First-principles data

The (100) surface of α-SrCN2 [Pnma] was studied in r2SCAN, where its surface energy equals 0.44 J m-2.